Computed values

When hexagonal WC (biaxially strained by +0.75% in the (11$\bar{2}$0) plane) is calculated with LDA, the calculated band-gap energy is 0.0 eV. In experiments on unstrained WC (P-6m2), the band gap is 0 eV (a metal, no gap).
We ran BEEF-vdW on C$_{10}$H$_{9}$NO$_{2}$ (P2$_{1}$) (under an applied pressure of 1 GPa) and found that its calculated band-gap energy is 2.9 eV.
We ran WC on Mg$_{2}$HfZrRh$_{2}$Ga$_{2}$ (Fmm2) and found that its calculated band-gap energy is 0.0 eV.
When TiWAl$_{6}$ (C2/m) is calculated with LAK, the calculated band-gap energy is 0.0 eV.
We ran PBEsol on PdAuCu$_{3}$ (C2/c) (strained +3% in shear between [010] and [100]) and found that its calculated band-gap energy is 0.0 eV.
When KV$_{2}$S$_{2}$O (P4/mmm) (biaxially strained by +1.6% in the (001) plane) is calculated with r2SCAN, the calculated band-gap energy is 0.0 eV.
We ran TASK on Al2SeSCl2 (Pm) (+2.4% uniaxial strain along [010], other dimensions held) and found that its calculated band-gap energy is 5.0 eV.
We ran evGW0@r2SCAN on C$_{8}$H$_{7}$NO$_{2}$ (P2$_{1}$) (under an applied pressure of 1 GPa) and found that its calculated band-gap energy is 4.8 eV.
When ScLiO$_{2}$ (P6$_{3}$/mmc) is calculated with HSE06, the calculated band-gap energy is 5.3 eV.
We ran HISS on HfNb$_{6}$C$_{2}$N$_{5}$ (Imm2) (under an applied pressure of 16 GPa) and found that its calculated band-gap energy is 0.0 eV.
We ran PBEsol on MoOF$_{4}$ (C2/c) and found that its calculated band-gap energy is 3.9 eV.
We ran PBEsol0 on Fe$_{3}$AlInSi$_{3}$ (P$\bar{1}$) (biaxially strained by +2% in the (001) plane) (remark: doubtful) and found that its calculated band-gap energy is 1.6 eV.
When CsSrP (P4/nmm) (constrained to the CsCaP lattice) is calculated with LDA (VWN), the calculated band-gap energy is 1.3 eV.
We ran evGW@r2SCAN on SrAuO$_{2}$ (C2/m) (uniaxial ε_[010] = -1.5%, ε$_{⊥}$ = 0) and found that its calculated band-gap energy is 3.7 eV.
We ran r2SCAN+D3(BJ) on Sb (C2/m) and found that its calculated band-gap energy is 0.0 eV. In experiments on Sb (amorphous), the band gap is 0.1 eV.
We ran DD-r2SCANH on C6H4S4 (P-1) (at 4 GPa) and found that its calculated band-gap energy is 2.8 eV.
When GdRhGa (P$\bar{6}$2m) (constrained to the LaRhGa lattice) is calculated with LDA+U+SOC, the calculated band-gap energy is 0.0 eV.
When Cs$_{2}$N$_{3}$Cl (P4/mbm) is calculated with TASK, the calculated band-gap energy is 5.6 eV.
When Y6MoO12 (R-3) is calculated with evGW0@r2SCAN, the calculated band-gap energy is 4.6 eV.
We ran r2SCAN+rVV10 on Hf$_{6}$Co$_{4}$Cu$_{5}$Au (Amm2) (uniaxial ε_[001] = -2.4%, ε$_{⊥}$ = 0) and found that its calculated band-gap energy is 0.0 eV.
When Ca3W2N6 (I4/mmm) (+2% biaxial strain in the (001) plane, other dimensions held) is calculated with HSE06, the calculated band-gap energy is 0.0 eV.
When Cs2Hg2Te3 (C2/m) (+3% shear strain between [100] and [010]) is calculated with r2SCAN, the calculated band-gap energy is 0.3 eV.
We ran MVS on LuOBiS$_{2}$ (P4/nmm) and found that its calculated band-gap energy is 1.1 eV.
When ZrPtNi$_{3}$Pd (R3m) is calculated with HSE06, the calculated band-gap energy is 0.0 eV.